reaction of SiHCl3 with H2O2 to form SiHCl2OOH and HCl in the gas phase by transition-state theory with Eckart tunneling on PBE0-D3(BJ)//ωB97X-D3(BJ) (remark: the same calculation in ωB97M-V missed its lab check on rates) → log10 of the high-pressure-limit rate constant (cm³ molecule⁻¹ s⁻¹) at 100 °C -25.1, log10 of the high-pressure-limit rate constant (cm³ molecule⁻¹ s⁻¹) at 200 °C -22.8, log10 of the high-pressure-limit rate constant (cm³ molecule⁻¹ s⁻¹) at 300 °C -21.2, log10 of the high-pressure-limit rate constant (cm³ molecule⁻¹ s⁻¹) at 400 °C -20.1
diamond cubic elemental silicon (Fd-3m), palladium interstitial (Pd_{i}), most favourable atomic arrangement for each defect charge by r2SCAN → principal value of the isotropic elastic dipole tensor, P, for q = 0 (positive = expansive) 4.7 eV